Crystal & Symmetry & Case & Functional & Remark & Result & experimental value \\
\hline
GaAlAsSb & Pmm2 & neutral vacancy on the Sb sublattice (next to 2 Al and 4 Ga), periodic cell with 24 atoms & r2SCAN meta-GGA & - & mean radial shift ⟨Δr⟩ of the defect's first neighbours (negative if inward) -0.493 Å; maximum atomic displacement in the host lattice 0.998 Å & - \\
Ni₉GeSb₂ & P4/mmm & - & DFT-LDA & - & density of states within about 0.4 eV of the Fermi energy 0.689 states/eV per atom & - \\
TaMo₂ (110) surface & P4/mmm & 6.7 Å thick layer & r2SCAN meta-GGA & - & density of states within about 0.2 eV of the Fermi energy 1.099 states/eV per atom & - \\
Ir₂CoNiAl₄ & P4/mmm & - & HSE06 hybrid DFT & - & density of states within about 0.4 eV of the Fermi energy 0.204 states/eV per atom; spin polarisation in the vicinity of the Fermi level 27.92 %; largest atomic spin magnetic moment 1.401 μ_B & - \\
Ba₂GeTe₄ & P2₁/m & - & PET-OMat-S (machine-learned potential) & - & formation energy per atom -1.0 eV atom⁻¹ & - \\
CdSiP₂ chalcopyrite & - & Sb replacing P, substituted fraction x = 1/16 & optB86b-vdW & - & calculated maximum gap around the Fermi energy 1.243 eV; calculated gap between the highest occupied and lowest unoccupied levels 1.243 eV & undoped CdSiP2 (I-42d): band gap = 2.2 eV \\
CsAgCl2 & P4/nmm & (100) surface, 9.9 Å film & DFT (PBEsol) & - & conduction band minimum below the vacuum level 2.9 eV & - \\
TiPo & P6₃/mmc & Sn replacing Po, substituted fraction x = 1/18 & DFT (PBEsol) & doubtful: it relaxed to a cell whose proportions differ from the given one's by over 8% & density of states within about 0.4 eV of the Fermi energy 0.855 states/eV per atom & - \\
In₂Te₃ (101̄1) surface & R3̄c & 9.2 Å thick layer & HSE06 hybrid DFT & - & calculated minimum direct energy gap 1.186 eV & bulk In2Te3 (F-43m): smallest direct gap = 1.14 eV (298 K) \\
4H-ZnS & - & C replacing S (site 1 of 2), substituted fraction x = 1/16 & DFT-LDA & doubtful: it includes the strain energy of another functional's geometry & ΔE_sub 6.4 eV & - \\
Pd₆AuSn₁₂ & R3̄ & neutral Au-on-Sn antisite defect (4-fold site), periodic cell with 38 atoms & r2SCAN meta-GGA & - & mean radial shift ⟨Δr⟩ of the defect's first neighbours (negative if inward) 0.107 Å; maximum atomic displacement in the host lattice 0.308 Å & - \\
La₃Ni₂Ge₂ (100) surface & Immm & 10.6 Å thick layer & r2SCAN meta-GGA & - & density of states within about 0.2 eV of the Fermi energy 0.676 states/eV per atom & - \\
Sc₂AsPO₆ & R3m & - & SOGGA11 & doubtful & mh* (harmonic average over directions) 7.342 mₑ & - \\
rhombohedral Bi₂Se₃ & - & Cl replacing Se (6-fold site), substituted fraction x = 1/21 & r2SCAN+D3(BJ)-ATM & - & ΔE_sub -0.2 eV & - \\
CaPdAuAg & I4̄m2 & - & DFT (PBEsol) & - & density of states within about 0.4 eV of the Fermi energy 0.270 states/eV per atom & - \\
Hf4ZrS10 & P-3m1 & Ta substituting for Hf (site 2 of 2), 1 in 12 & r2SCAN+rVV10 & doubtful: the moment doesn't fit the electron count, so bands are partly filled on this k-mesh & total spin magnetic moment of the cell 0.622 μ_B; largest atomic spin magnetic moment 0.238 μ_B & - \\
Ti2VMo5N4 & Pmm2 & neutral Ti-on-Mo antisite (site 1 of 5), 24-atom cell & LAK & - & density of states within about 0.4 eV of the Fermi energy 0.500 states/eV per atom & - \\
PdAg₄Sn (010) surface & C2/m & 4.3 Å thick layer & HSE06 hybrid DFT & - & work function Φ 4.2 eV & - \\
HfScMn₄Al₈ & P4/mmm & - & MACE-MPA-0 (machine-learned potential) & - & V/N 15 A^3/atom & - \\
Ir₃NiSi₂ & Pmc2₁ & Ga replacing Si (next to 9 Ir and 1 Ni), substituted fraction x = 1/8 & BEEF-vdW & - & density of states within about 0.4 eV of the Fermi energy 0.627 states/eV per atom & - \\
Ga₃Al₂Sb₅ & C2 & - & HISS & - & calculated band gap 1.6 eV & Al0.4Ga0.6Sb (alloy, F-43m): band gap = 1.16 eV (300 K, cast ingot, p-type 8.6e17 to 2.8e18 cm-3, optical) \\
Ag₄Cu₃ & R3̄m & neutral vacancy on the Ag sublattice (next to 9 Ag and 3 Cu), 28-atom cell, Ag-rich growth conditions & r2SCAN meta-GGA & - & energy of formation 0.7 eV & - \\
CuCrS2 & R3m & (11-20) surface, 5.2 Å film & r2SCAN meta-GGA & - & work function Φ 5.2 eV & - \\
In₅AsSb₄ (010) surface & Cm & 9.1 Å thick layer & r2SCAN+D3(BJ)-ATM & - & conduction band minimum below the vacuum level 3.8 eV & - \\